Simulation summary

| compound | case | method | bond length Ru-O [Å] | shortest bond length Ru-Ru [Å] | longest bond length Ru-Ru [Å] | bond length Ru-N (to the adsorbate) [Å] |
|---|---|---|---|---|---|---|
| Ru(0001) surface with a 1/4 ML p(2×2) oxygen adlayer in hcp hollow sites | surface Ru atom (bonded to O and 9 Ru, and to N of the adsorbate; 0.9 Å below the adsorbate-free surface's top heavy atom) beside intact adsorbed HfCp(NMe2)3, coverage 0.99 per nm² | r2SCAN+rVV10 | 2.11 | 2.55 | 2.93 | 2.23 |